Au2Ag2In (C2/c)
functional: PBEsol
volume: 18 Å³/atom